First-principles data

Calculations on a neutral Y antisite on the Sb site in YPd4Sb2 [P4_2/mnm] (28-atom cell, chemical potentials of the pure elements) with r2SCAN meta-GGA yield an energy of formation of 0.52 eV.

Calculations on a 2D form of vanadium oxyphosphate with r2SCAN meta-GGA yield a CBM depth below vacuum of 6.07 eV.

With HSE06 hybrid DFT, we obtain for an Al-on-Mg substitution in Mg3La3Au2In [P31m] (1 of 9 replaced) a density of states within about 0.4 eV of the Fermi energy of 0.581 states/eV per atom.

With HSE12, we obtain for a La2PtAl(11-20) slab [R3m] (6.8 Å thin film) a density of states within about 0.2 eV of the Fermi energy of 0.614 states/eV per atom.